Computed values

NaLaHf₂S₆ (Amm2)
functional: MACE-MPA-0 (machine-learned potential)
formation energy: -1.54 eV/atom

SnGe₂Se₃ (I4/mmm)
functional: SevenNet-0 (machine-learned potential)
formation energy: -0.27 eV/atom

Sn₂ZrMo₂S₁₀ (P-3m1)
functional: r²SCAN
remark: doubtful: it includes the strain energy of another functional's geometry
formation energy: -0.75 eV/atom

Ta2TiSi6 (C222)
functional: PET-OMat-S (machine-learned potential)
formation energy: -0.49 eV/atom

barium tellurite (P2₁/m)
functional: GGA-PBEsol
formation energy: -2.01 eV/atom

A15 Nb₃Ir
functional: r²SCAN
remark: doubtful: it includes the strain energy of another functional's geometry
formation energy: -0.49 eV/atom

Au₂HgSnSe₄ (I-42m)
functional: GGA-PBE
remark: doubtful: it includes the strain energy of another functional's geometry
formation energy: -0.13 eV/atom

ScMnNi2P2 (Pmn21)
functional: SevenNet-0 (machine-learned potential)
formation energy: -0.90 eV/atom